Ag2F2O6Se2Zr (Cmce) was studied in r2SCAN meta-GGA, where its distance to the next valence band equals 0.08 eV.